Calculated properties

film of GeTe(11-20) (R3m) on AlF3(11-20) (R-3c) by r2SCAN+rVV10 with HSE06 band edges => barrier height for holes going from GeTe to AlF3 7.66 eV, barrier height for electrons going from AlF3 to GeTe -2.38 eV
film of K3P(0001) (P63/mmc) on MoSe2(0001) (P63/mmc) by r2SCAN+rVV10 with HSE06 band edges => barrier height for holes going from K3P to MoSe2 0.706 eV, barrier height for electrons going from MoSe2 to K3P 0.178 eV
film of BiOF(001) (P4/nmm) on BeS(110) (F-43m) by r2SCAN+rVV10 with HSE06 band edges => barrier height for holes going from BiOF to BeS -2.32 eV, barrier height for electrons going from BeS to BiOF -2.19 eV
film of RbHgF3(110) (Pm-3m) on GaSb(110) (F-43m) by r2SCAN+rVV10 with HSE06 band edges => barrier height for holes going from RbHgF3 to GaSb -1.72 eV, barrier height for electrons going from GaSb to RbHgF3 -0.106 eV
film of MoS2(0001) (P63/mmc) on GdGaO3(110) (Pnma) by r2SCAN+rVV10 with HSE06 band edges (remark: 4f levels left out) => barrier height for holes going from MoS2 to GdGaO3 2.13 eV, barrier height for electrons going from GdGaO3 to MoS2 -2.24 eV
C2/c CaGa4O7(20-1) on Pnma BaCl2(001) by r2SCAN+rVV10 with HSE06 band edges => barrier height for holes going from CaGa4O7 to BaCl2 0.710 eV, barrier height for electrons going from BaCl2 to CaGa4O7 -1.06 eV
film of CdSiAs2(101) (I-42d) on AgAlO2(10-10) (P63/mmc) by r2SCAN+rVV10 with HSE06 band edges => barrier height for holes going from CdSiAs2 to AgAlO2 1.17 eV, barrier height for electrons going from AgAlO2 to CdSiAs2 -0.258 eV
P-3m1 Er2O2Se(01-11) on P42/mnm TiO2(100) by r2SCAN+rVV10 with HSE06 band edges (remark: 4f levels left out) => barrier height for holes going from Er2O2Se to TiO2 2.64 eV, barrier height for electrons going from TiO2 to Er2O2Se 2.24 eV
F-43m ZnSe(110) on Fddd RuAl2(111), fit 3 by r2SCAN+rVV10 with HSE06 band edges => barrier height for holes going from ZnSe to RuAl2 -1.81 eV, barrier height for electrons going from RuAl2 to ZnSe -0.0664 eV
film of LaAlO3(110) (Pm-3m) on CuGaS2(110) (I-42d) by r2SCAN+rVV10 with HSE06 band edges => barrier height for holes going from LaAlO3 to CuGaS2 -2.71 eV, barrier height for electrons going from CuGaS2 to LaAlO3 -0.0268 eV
film of ZnAl2Se4(100) (I-4) on ZnGa2S4(100) (I-4) by r2SCAN+rVV10 with HSE06 band edges => barrier height for holes going from ZnAl2Se4 to ZnGa2S4 0.423 eV, barrier height for electrons going from ZnGa2S4 to ZnAl2Se4 0.0791 eV
film of IrAs3(110) (Im-3) on AlSb(110) (F-43m) by r2SCAN+rVV10 with HSE06 band edges => barrier height for holes going from IrAs3 to AlSb 0.707 eV, barrier height for electrons going from AlSb to IrAs3 -0.118 eV